Q: What does r2SCAN+rVV10 give for a surface O atom (bonded to Si, and to Si of the adsorbate; 0.3 Å below the adsorbate-free surface's top heavy atom; one of 2 alike) beside the adsorbed product of the step O-H* + O-SiHCl2* → (O)2SiHCl* + HCl (earlier: SiHCl3 binds at O-H and loses Cl as HCl) on amorphous SiO2 surface at a coverage of 4.1 OH per nm² (coverage 0.69 × 10¹⁴ cm⁻²) (remark: one small patch, and a learned potential made the glass; the surface is metastable, as it has a lower form; the product may have lower forms)?
A: The oxygen–silicon bond length is 1.62 Å and the O–Si bond length to the adsorbate is 1.62 Å.